Simulation summary

gas-phase DEA reaction Zr(O)H + e⁻ → ZrH + O⁻ by PBE0-D3(BJ)//ωB97X-D3(BJ) (remark: not checked against measurements; a ground state's spin is unsure) -> 0 K thermochemical threshold energy 6.34 eV
Pt [Fm-3m], adsorbed atomic H on the (111) surface, unreconstructed, with the A step (close-packed, with a square microfacet), on the vicinal (557) surface with terraces 13.6 Å wide, one H per 8.3 Å of step, with H in the terrace's middle, in an fcc hollow, bonded to 3 Pt of the terrace by r2SCAN+rVV10 on rescaled PBEsol geometries (remark: not checked against measurements; a single point with large forces left, so relaxing it would change the energy) -> energy relative to the most stable terrace site 0.06 eV
amorphous InGaZnO4 (cooled at 270 K/ps), O atom (bonded to 2 Ga and 2 Zn; 3.86 Å from the defect) at interstitial H (charge -1; as H on metal; nearest metals Zn at 1.6 Å, Zn at 1.8 Å, In at 2.7 Å, Zn at 3.2 Å and Zn at 3.6 Å) by r2SCAN (remark: such values missed their lab check; a learned potential made the glass; the structure isn't a minimum in HSE06; usually not the lowest form at this charge) -> oxygen-17 quadrupolar coupling C_Q -2.86 MHz, EFG tensor asymmetry 0.58
orthorhombic WHfSi [Pnma], r²SCAN geometry, b < a < c setting by r2SCAN -> specific Sharvin conductance, (001) plane 0.364 ×10¹⁵ S/m², specific Sharvin conductance, (100) plane 0.424 ×10¹⁵ S/m², specific Sharvin conductance, (010) plane 0.309 ×10¹⁵ S/m², specific Sharvin conductance, (110) plane 0.330 ×10¹⁵ S/m², specific Sharvin conductance, (101) plane 0.396 ×10¹⁵ S/m², specific Sharvin conductance, (011) plane 0.309 ×10¹⁵ S/m²
freestanding (110)-oriented rutile TiO₂ (P42/mnm) film 4 cation layers thick, relaxed in-plane lattice parameters, as-cut surface areas, clean surfaces by PBEsol on r2SCAN+rVV10 geometries (remark: not checked against measurements; these methods wrongly put other TiO2 phases below rutile) -> energy difference ΔE relative to the bulk tetragonal rutile (P42/mnm) phase 151.7 meV per cation
monoclinic HfO₂, space group P21/c, doped with strontium (6.25% of cation sites) and containing 3.12% compensating oxygen vacancies, polar-phase (001) in-plane lattice, ε_∥ = -2%, this phase in its lowest-energy epitaxial orientation, single quasirandom Hf₃₀Sr₂O₆₂ supercell by LDA (remark: not checked against measurements) -> ε_r^S (static, mean) 17.6, zero-frequency out-of-plane permittivity, strain-clamped, with the long axis along the film normal and an in-plane twofold axis 15.1, mean high-frequency relative permittivity 4.92, minimum principal value of the static relative permittivity tensor at fixed strain 14.7, second-largest principal static permittivity at constant strain 17.6, highest principal static k value at fixed strain 20.5
amorphous In-Ga-Zn-O (In:Ga:Zn = 2:1:2), In atom (neighbours O at 2.08, 2.09, 2.13, 2.27 and 2.33 Å; nearest metal Zn at 2.93 Å; 2.43 Å from the defect) at an O vacancy (charge +1; the missing O was bonded to 3 In and 1 Ga; nearest metals Ga at 1.8 Å, In at 2.4 Å, In at 2.4 Å, In at 2.5 Å and Ga at 3.6 Å) by LAK on r2SCAN geometries (remark: a learned potential made the glass; this form is never the stable one in HSE06) -> local s spin magnetization inside the PAW sphere 0.000 electrons, p contribution to the atom's net spin in its projector augmented-wave (PAW) sphere 0.001 electrons, d spin density integrated over the atom's PAW sphere 0.003 electrons
all-amorphous Al₂O₃-on-InGa₃Zn₂O₈ stack, Al atom (bonded to 4 O at 1.74 to 1.81 Å; 1.4 Å into the amorphous Al2O3 from the interface) in a stack by HSE06 ΔSCF (remark: atoms' shifts narrowly missed their lab check; one small model of the interface; the frozen core made Al's shifts 12% off in test molecules) -> core-level shift (CLS) of Al 2p from its mean binding energy at interior sites of the amorphous Al₂O₃ -0.11 eV
exchange reaction BF₃(g) + BCl₃(g) → BClF₂(g) + BCl₂F(g) by ωB97X-D3(BJ) -> d(B-F) for the reacting bond of reactant 1 1.32 angstrom, Mayer bond index for the B-F bond that reacts in the first reactant 1.25, Hirshfeld charge of B in the first reactant 0.43 e, bond distance d(B–Cl) (reactant 2, reacting bond) 1.74 angstrom, B-Cl Mayer BO (reacting bond, reactant 2) 1.33, net atomic charge of B in the second reactant from Hirshfeld analysis 0.16 e
aqueous Si-O scission with NH₂O⁻ as the etching species (SiF₃-OSi(OH)₃ cluster for SiO₂), 3 added explicit waters, c(etchant) = 1 mol/L, along the associative path by LC-ωPBE-D3(BJ)/SMD//B3LYP-D4 (remark: this method missed its lab check) -> largest free energy barrier at 25 °C measured from the reactants or any preceding on- or off-pathway minimum 55.4 kJ/mol, log10 k (Eyring, per bond, k in s⁻¹, 25 °C, 1 M etchant) 3.1
gaseous sulfur dioxide (SO2), S atom (bonded to 2 O), isolated molecule by PBEsol ΔSCF on r2SCAN+rVV10 geometries -> vacuum-referenced S 2p3/2 core-level binding energy calibrated against one experimental peak 174.53 eV, XPS chemical shift of S 2p3/2 vs. S bonded to 2 H in H₂S(g) 4.33 eV
α-cristobalite SiO₂(101) with a single-silanol density of 4.9 nm⁻², band of the symmetric Ru-C stretch of CH bonded to two C and Ru (one mode per cell) at the reacting site after the step O-H* + Ru(EtCp)(dmpd) → O-Ru(EtCp)* + Hdmpd (dmpd = 2,4-dimethylpentadienyl), 1.6 nm² surface cell by PBEsol (remark: the product may have lower forms) -> avg. bond length (stretching bonds) 2.094 angstrom
bare Rh(111), surface Rh atom (bonded to H and 9 Rh, and to C of the adsorbate; 0.1 Å above the adsorbate-free surface's top heavy atom) beside reacted GaMe3 (split into CH3Ga (on Rh) and 2 × CH3 (on Rh)), coverage 1.01 per nm² by RPBE ΔSCF on r2SCAN+rVV10 geometries (remark: its lab check passed, but had no case like this; other products may be lower) -> Rh 3d5/2 core-level binding energy relative to E_F (calibrated against one experimental peak) 307.06 eV, ΔE_B(Rh 3d5/2) relative to the substrate line -0.16 eV
wurtzite GaN [P63mc], Ir on Ga's site, net spin 0 μB at charge +2 and 1 μB at charge +1 by DD-r2SCAN (remark: such values missed their lab check) -> Franck–Condon energy E_FC in final charge state +2, from the ground-state geometry of initial charge state +1 0.64 eV, Huang–Rhys factor in charge state +2, starting from the geometry of charge state +1 14, effective phonon energy at charge +2, +2/+1 configuration coordinate 40 meV, Franck–Condon energy E_FC in final charge state +1, from the ground-state geometry of initial charge state +2 0.66 eV, Huang–Rhys factor in charge state +1, starting from the geometry of charge state +2 14, effective phonon energy at charge +1, +2/+1 configuration coordinate 41 meV
O-atom transfer Co(CO)₂(NO)(g) + N₂O(g) → CoO(CO)₂(NO)(g) + N₂(g) by ωB97X-D3(BJ) (remark: spin-contaminated; a species has a lower, rearranged form) -> length of the newly formed Co–O bond in the first product 1.67 angstrom, BO_Mayer(Co–O) of the new bond in product 1 1.61, net atomic charge of Co in the first product by Hirshfeld partitioning 0.15 e
gaseous ScH2, name: scandium dihydride by ωB97M-V//ωB97X-D3(BJ) (remark: not checked against measurements; spin-contaminated) -> vertical electron affinity 0.60 eV, adiabatic electron affinity (EA_a) 0.65 eV, anion VDE 0.70 eV
rutile TiO2 with 1 Mg for Ti and 2 interstitial H in 8 formula units, lowest arrangement found, stress-free, space group Cm, the ideal rutile cell's axes a ≤ b by r2SCAN+rVV10 (remark: not checked against measurements) -> lattice parameter a 4.544 angstrom, b-axis lattice constant 4.719 angstrom, cell length c 2.964 angstrom, V/f.u. 31.77 Å³, largest absolute difference between a cell angle and 90° 1.0 °
layered hexagonal (held flat) Ga0.75Sc0.25N with O on 6.25% of the anion sites and compensating vacancies on 2.08% of the cation sites, stress-free, one quasi-random Ga35Sc12N45O3 cell by HSE06 on r2SCAN+rVV10 geometries (remark: this method missed its lab check) -> theoretical VBM–CBM gap (counting any defect levels) 2.88 eV
one Re atom on free-standing monolayer 1H-MoS2 with a vacancy of one Mo and three of its S neighbours (cut from the upper face) by rev-vdW-DF2 on r2SCAN+rVV10 geometries (remark: the same calculation in r2SCAN+rVV10 missed its lab check) -> energy relative to an adatom on the pristine sheet at its deepest site -6.61 eV
amorphous In-Ga-Zn-O (In:Ga:Zn = 3:1:1), O atom (bonded to 2 In, 1 Ga and 1 Zn; 3.93 Å from the defect) at interstitial H (charge -1; as H on metal; nearest metals In at 1.8 Å, In at 2.2 Å, Ga at 2.9 Å, In at 3.0 Å and Zn at 3.7 Å) by r2SCAN (remark: such values missed their lab check; a learned potential made the glass; usually not the lowest form at this charge; includes a lasting rearrangement of the glass) -> oxygen-17 quadrupolar coupling C_Q -2.07 MHz, EFG tensor asymmetry 0.85
BCl₂(NH₃)⁺ + Cl + 2e⁻ channel in electron ionization of gaseous BCl₃(NH₃) by B2GP-PLYP-D3(BJ)//ωB97X-D3(BJ) (remark: not checked against measurements) -> 0 K thermochemical threshold energy 10.44 eV
wurtzite CdS [P6₃mc], O interstitial by DD-RSH-CAM (remark: a lower state may be missing; this method missed its lab check) -> charge-state transition level (+/0) referenced to the VBM 1.03 eV, charge-state transition level (+/0) under the CBM 1.78 eV
cubic GaP, Na interstitial by r2SCAN with HSE06 band edges (remark: a lower state may be missing) -> max. stable charge state q 1 e, lowest stable charge state q 0.00 e
I abstraction from adsorbed SiI₃OC(CH₃)(CHC(CH₃)(O)), giving SiI₂OC(CH₃)(CHC(CH₃)(O))* + I*, on Si-terminated NiSi₂(111) by harmonic transition-state theory on RPBE//rev-vdW-DF2 (remark: a lower, chelated state may have been missed) -> decadic logarithm of the forward rate coefficient in s⁻¹ at 200 °C 6.4, decadic logarithm of the forward rate coefficient in s⁻¹ at 300 °C 7.6, decadic logarithm of the forward rate coefficient in s⁻¹ at 400 °C 8.4
AlCl₃ adsorbate on a clean NiSi(010) substrate, space group Pnma (No. 62, standard setting), b shortest, 0.89 intact molecules per nm² by vdW-DF2 (remark: not checked against measurements; the thin slab distorts; the surface is metastable, as it has a lower form) -> adsorption energy E_ads, with ½ E(Al₂Cl₆) as the adsorbate reference -0.70 eV
hydroxylated monoclinic HfO2(-111), with 2.3 terminal OH and 2.3 bridging OH per nm², surface O atom (bonded to H and Hf, and to Hf of the adsorbate; donating an H bond to I; 0.1 Å above the adsorbate-free surface's top heavy atom) beside the adsorbed product of the step O-H* + HfI4 → O-HfI3* + HI, coverage 0.76 per nm² by r2SCAN ΔSCF on r2SCAN+rVV10 geometries (remark: its lab check passed, but had no case like this; the product may have lower forms) -> O 1s BE (vs. E_vac of the adsorbate-free surface, one-point calibration to experiment) 536.73 eV, ΔE_B(O 1s) relative to the substrate line 1.53 eV, initial-state contribution to the substrate-referenced oxygen 1s binding-energy shift 0.80 eV, O 1s core-level shift from the substrate line (final-state part only) 0.73 eV
gas-phase dissociative ionization e⁻ + NEtMe → C2H5⁺ + NMe + 2 e⁻, parent molecule: ethylmethylaminyl radical by PBE0-D3(BJ)//ωB97X-D3(BJ) (remark: not checked against measurements) -> 0 K thermochemical threshold energy 11.20 eV
bare molybdenum(110), benzotriazole adsorbed, 1.12 nm² surface unit cell, gas-phase pressure of 10 Pa by transition-state theory on r2SCAN+rVV10 -> log10(θ) at adsorption-desorption equilibrium for the intact molecule, 250 °C, reactions ignored 0.0
a free-standing (100) film of 8 cation layers cut from cubic (fluorite, Fm-3m) CeO2, bare by r2SCAN+rVV10 (remark: not checked against measurements) -> surface energy (mean of both faces) 1.93 J m⁻², energy relative to the bulk cubic (fluorite, Fm-3m) phase 442.8 meV per cation, absolute value of the vacuum-level discontinuity across the film 0.00 eV
bare copper(111), inhibitor layer of 1-octanethiol (bound by OctSH → C8H17S* + ½ H2), surface cell area 1.48 nm² by RPBE//r2SCAN+rVV10 (remark: r2SCAN+rVV10 missed its lab check on layers' densities and losses) -> reaction energy per molecule for raising the grafting density from 4 to 4.7 nm⁻² 0.48 eV, reaction energy per molecule for raising the grafting density from 4.7 to 5.4 nm⁻² 0.10 eV, reaction energy per molecule for raising the grafting density from 5.4 to 6.1 nm⁻² 0.89 eV, reaction energy per molecule for raising the grafting density from 6.1 to 6.7 nm⁻² 9.16 eV
the aqueous equilibrium [Co(C6H5O7)(H2O)3]⁻ ⇌ [Co(C6H5O7)(OH)(H2O)2]²⁻ + H⁺, ligand, in any protonation state: citrate by PBE0-D3(BJ)/SMD//B3LYP-D4 with 12 explicit outer waters (remark: the same calculation in ωB97M-V/SMD missed its lab check; the method's mean absolute error on like measurements is 2.2 log units) -> −log K_a at 25 °C 11.1
zinc-blende ZnS [F4̄3m], O interstitial, in the most stable geometry along its diffusion pathway by PBEsol (remark: not checked against measurements) -> relaxation volume in charge state -2 with the Fermi level at the valence band maximum 9.6 Å³, defect relaxation volume in charge state -2 at E_F = E_CBM -7.9 Å³